Calculated properties

PBEsol + non-self-consistent spin-orbit coupling on rescaled r2SCAN geometries gives an unsupported Ø 0.66 nm nanowire with [110] axial orientation, made of tetragonal NbP (I4$_{1}$md) (periodic Nb$_{5}$P$_{5}$ cell of 10 atoms, current parallel to the wire, at 300 K) (remark: not checked against measurements; partly reconstructed from the ideal cut) a ballistic conductance G with a rigid -0.2 eV shift of the Fermi level of 3.99 G₀, a ballistic conductance G with a rigid -0.1 eV shift of the Fermi level of 3.90 G₀, a ballistic conductance G with a rigid +0.1 eV shift of the Fermi level of 2.98 G₀ and a ballistic conductance G with a rigid +0.2 eV shift of the Fermi level of 1.80 G₀.

r2SCAN+rVV10 predicts that a nonpolar o-phase (Pbcn) ZrO$_{2}$ (010) film with 5 layers of metal ions and vacuum on both sides (indices in the a, b, c = 5.0, 5.6, 5.2 Å setting, adsorbate-free) (remark: not checked against measurements; the Pbcn crystal isn't quite a minimum; it may have no barrier to the lower form; only metastable) has a CN_eff (cation layer 1 from the higher-E$_{vac}$ side) of 5.0, a CN_eff (cation layer 2 from the higher-E$_{vac}$ side) of 5.9, a CN_eff (cation layer 3 from the higher-E$_{vac}$ side) of 5.8, a CN_eff (cation layer 4 from the higher-E$_{vac}$ side) of 5.9 and a CN_eff (cation layer 5 from the higher-E$_{vac}$ side) of 5.0.

r2SCAN with HSE06 band edges gives arsenic in an interstitial position (As$_{i}$) in rhombohedral TiBaO$_{3}$ (R3m) (remark: a lower state may be missing; an unsure finite-size correction; such peaks were too low in GaN) a vertical emission energy for radiative electron capture by the +5 state of 1.32 eV.

rev-vdW-DF2 gives Mo(NH$_{2}$)(HI)I$_{2}$ bound to the (001) face of β-Mo$_{2}$N terminated by both molybdenum and nitrogen (remark: close to its periodic image, so may depend on the cell's size; some starts fell apart, so it may be short-lived) a minimum adsorbate–surface Mo–N distance of 2.17 Å, a shortest bond from adsorbate Mo to surface Mo of 2.27 Å, a minimum adsorbate–surface I–Mo distance of 2.87 Å, a minimum adsorbate–surface N–Mo distance of 2.14 Å, a max. Mo-I bond length (adsorbate) of 3.10 Å and an I-H bond length of the adsorbed species of 1.77 Å.

scalar-relativistic r2SCAN gives an isolated neutral Cl–Re atom pair (lowest-energy electronic solution found, interaction potential in units of the bare nucleus–nucleus Coulomb energy) (remark: not checked against measurements; lacks spin-orbit coupling, which matters here) a Coulomb screening function at an internuclear distance of 1 Å of 0.00716, a Coulomb screening function at an internuclear distance of 1.1 Å of 0.00496, a Coulomb screening function at an internuclear distance of 1.2 Å of 0.00339, a Coulomb screening function at an internuclear distance of 1.3 Å of 0.00229, a Coulomb screening function at an internuclear distance of 1.4 Å of 0.00150 and a Coulomb screening function at an internuclear distance of 1.5 Å of 0.000914.

a mean-field microkinetic model on rev-vdW-DF2 (worse than guessing on published processes) gives three-step thermal ALD of Mo on the Mo(110) surface with sequential Mo(C$_{6}$H$_{6}$)$_{2}$, O$_{2}$ and NH$_{3}$ exposures (doses: 10 Pa for 2 s then 100 Pa for 10 s then 100 Pa for 10 s, with 5 s purges) (remark: this model missed its lab check; the model has no sink for the precursor's carbon, so any that stays limits growth; saturation is unsure, as dense layers rebuild the surface; unlimited, CVD-like growth from an endless supply of gas, with solid C favoured; the precursor alone deposits more if its residues can form a compound) a net Mo GPC at 400 °C of 44 atoms/nm².

ωB97M-V/C-PCM//B3LYP-D4 predicts that the oxidative attack of aqueous HO$_{2}$⁻ on the Ge–Si bond of the GeH$_{2}$(SiH$_{3}$)–SiH$_{3}$ cluster model of SiGe (no extra waters treated explicitly, 1 molar etchant, oxidation in multiple steps) (remark: this method missed its lab check; with so few waters the separated reactants lie too high, so the etchant seems too reactive; ωB97M-V's barriers for Ge and SiGe are far above those from measured etch rates) has a ΔG‡(25 °C, largest rise from reactants or any earlier minimum, incl. off-path) of 38.1 kJ/mol and a log10 of the pseudo-first-order Eyring rate constant per bond in s⁻¹ at 25 °C and 1 mol/L etchant of 6.1.

r2SCAN+rVV10//rev-vdW-DF2 gives CH$_{3}$CH(CH$_{3}$)NCHCH$_{3}$ adsorbed on the Si-terminated CoSi$_{2}$(111) surface (remark: the same calculation in rev-vdW-DF2 missed its lab check) an E$_{ads}$ (negative if bound) of -1.50 eV and a formation energy relative to CH$_{4}$(g), NH$_{3}$(g) and H$_{2}$(g) of 3.62 eV.

ωB97M-V//ωB97X-D3(BJ) gives gaseous W(CO)(N2) (name: carbonyl(dinitrogen)tungsten) (remark: spin-contaminated) a W 6s character of the excess-electron orbital in the relaxed anion of 63 %, a W 5d character of the excess-electron orbital in the relaxed anion of 10 %, a proportion of the additional electron's orbital in the relaxed negative ion not described by the free atoms' occupied shells of 20 % and an rms radius of the added electron's orbital at the anion equilibrium geometry of 2.1 Å.

HSE06 gives a complex of fluorine substituting for oxygen and fluorine substituting for oxygen (FO–FO) in α-quartz SiO$_{2}$ (charge +1, spin 1/2, about C1 symmetry, nucleus: O with 2 Si at 1.59 to 1.63 Å, 1.59 Å from the atom with the most spin, the higher in isotropic coupling's size of 2 such) (remark: this charge is never the stable one) a principal component of A(¹⁷O) with the smallest absolute value of -34.4 MHz, a ¹⁷O A-tensor eigenvalue of intermediate magnitude of -35.0 MHz, a ¹⁷O principal hyperfine coupling constant (largest in magnitude) of -76.3 MHz and a core spin-polarisation contribution to A$_{iso}$(¹⁷O) of 10.5 MHz.

r2SCAN+rVV10 gives tetragonal (P42/nmc) Hf$_{0.5}$Zr$_{0.5}$O$_{2}$:Mg with Mg at a cation-site fraction of 3.12% and compensating V_O at an O-site fraction of 1.56% (fully relaxed Zr$_{16}$Hf$_{15}$MgO$_{63}$ supercell, one special quasi-random structure) (remark: this method missed its lab check) a total energy difference with respect to the polar Pca2_1 polymorph of 37.6 meV per formula unit.

r2SCAN-D4//ωB97X-D3(BJ) gives the electron-induced dipolar dissociation of gaseous PO$_{2}$Br into O⁻ and POBr⁺ (remark: not checked against measurements) a thermodynamic threshold energy at 0 K of 14.01 eV.

PBE0-D3(BJ)//ωB97X-D3(BJ) gives the reactant complex of the gas-phase protolysis Rh(acac)(cod) + HCl → Rh(cod)Cl + Hacac (singlet; Hacac: acetylacetone (enol), acac: acetylacetonate, cod: 1,5-cyclooctadiene) (remark: not checked against measurements) a H − H(separated reactants) at 298 K of -33.6 kJ/mol.

r2SCAN+rVV10 predicts that the reaction B-N + H2 → B-H + H-N of one molecule with one B-N bond in amorphous SiBCN network in which 8% of the atoms are hydrogen (simulation cell Si$_{28}$B$_{24}$N$_{54}$C$_{8}$H$_{10}$) (at one 1.46 Å bond picked as typical, with the attacked B bonded to 2 N and 1 C, and the leaving N to 2 B and 1 Si at angles of 113° and 137° to the bond, at the transition state) (remark: the glass is a bond-switching model; other bonds change too) has a magnitude of the imaginary frequency with all other glass atoms fixed of 1177 1/cm, a B–N distance (attacked atom to leaving atom) of 1.75 Å, a distance of the molecule's attacking hydrogen atom from the attacked boron atom of 1.32 Å, a r(attacking H···transferred H) of 1.02 Å and a distance of the transferred hydrogen atom from the leaving nitrogen atom of 1.40 Å.

optB88-vdW//rev-vdW-DF2 gives the reaction SiHI* → SiH* + I* on Si-terminated ZrSi2(021) (axes c < a < b) (remark: the same calculation in rev-vdW-DF2 missed its lab check) an energy barrier for the surface reaction from the adsorbed initial state of 0.18 eV.

r2SCAN-D4//ωB97X-D3(BJ) gives the gas-phase addition Nb((CH3)3CN)(N(CH3)2)3 + SiH4 → NbH(SiH3NC(CH3)3)(N(CH3)2)3 (remark: not checked against measurements) an enthalpy barrier at 298 K with respect to the free reactants on the singlet potential energy surface of 46.7 kJ/mol.